How well do first-principles methods describe MoBe22 (Fd-3m)?

Density. Calculations give 2.53 g/cm³ with DFT-r2SCAN. Experiment gives 2.485 g/cm³ (X-ray density).

Band gap. Calculations give 0.00 eV with DFT-r2SCAN. Measurements give 0 eV (cubic, like Be22Re, a metal, no gap).